DFT results

Within rev-vdW-DF2, NbW2PdSi5 (Cm) is found to have a heat of formation of -0.17 eV/atom.